Crystal & Symmetry & Case & Method & Remark & Computed band gap [eV] & experiment \\
\hline
ilmenite-type zinc metatitanate & R-3, #148 & - & PBE & - & 3.04 & band gap = 3.06 eV \\
MgHg3Ge2Se8 & C2 & - & PBE & - & 0.52 & - \\
Sn2Ge6S3Se5 & Pm & - & HSE06@PBE & - & 1.24 & - \\
monoclinic SnHgSe2 & Cm, #8 & - & HSE06@PBE & - & 0.53 & - \\
Cd5SSe2Te2 & R3m & (11-20) surface, 6.7 Å film & PBE+D3 & - & 1.49 & - \\
monoclinic ordered Sn0.5Ge2.5N4 & Pm, #6 & - & PBE & - & 1.55 & - \\
hexagonal YHf2Zr & P-6m2, #187 & - & LAK & - & 0.00 & - \\
Al2BN3 & Cmc21 & (100) surface, 4.5 Å film & PBE & - & 1.73 & - \\
tetragonal HfSiO4 (hafnium orthosilicate) & I-4m2, #119 & (100) slab, thickness t = 3.7 Å & PBE & - & 3.74 & bulk HfSiO4 (amorphous): band gap = 6.0 eV \\
trigonal TiCrAlC & P-3m1, #164 & (10-10) slab, thickness t = 10.3 Å & r2SCAN & doubtful & 0.00 & - \\
zinc-blende FeN & F-43m & (110) surface, 10.5 Å film & PBE & - & 0.00 & - \\
monoclinic ordered Cd0.6Zn0.4S & Cm, #8 & (010) slab, thickness t = 6.0 Å & r2SCAN+D3(BJ) & - & 2.34 & - \\